DFT results

With ωB97X-D3(BJ), we obtain for the gas-phase protolysis ScCp2Cl + HCl → ScCpCl2 + CpH a Sc-C distance (reacting bond in the first reactant) of 2.44 Å, a Sc-C Mayer bond order (reacting bond in the first reactant) of 1.82, a Hirshfeld charge on the Sc in the first reactant of 0.44 e, a H-Cl distance (reacting bond in the second reactant) of 1.28 Å and a H-Cl Mayer bond order (reacting bond in the second reactant) of 0.99.